GGA-PBEsol predicts that a single iron adatom at an A-type step, with its square microfacet, on Re(0001) (remark: the same calculation in r2SCAN+rVV10 missed its lab check on metal adatoms) has a ΔE_ads at the bottom of the step, from the free atom (negative for exothermic adsorption) of -5.845 eV. HSE06 gives an N vacancy near the interface of SiO2 on Si3N4 (model 2) (d = 2.2 Å from interface 2 into a-Si₃N₄, local coordination 3 × Si) (remark: one site in one model) a total spin magnetization in charge state 0 of 1 μB, a nearest Si–Si spacing across the vacancy for q = 0 of 2.43 angstrom and a Hirshfeld spin moment of the Si atom carrying the most spin, charge state 0 of 0.52 μB.